Mn₂TaAl (Fm3̄m), (111) surface plane, top layer half a plane of Mn, then Ta and, on the other side, top layer half a plane of Mn, then Al; r²SCAN; mean surface energy: 2.33 J/m²; mean tensile surface stress averaged over directions: 1.1 N/m
Sn4O(PO4)2 (P21/c); r²SCAN; calculated least direct gap with spin-orbit coupling: 3.56 eV
CaIr₂O₆ (Pnma), (100) surface plane, top layer 2 O, then O; r²SCAN; work function: 6.76 eV
GaBi (P4/nmm); r2SCAN+rVV10; volume: 27.7 Å³/atom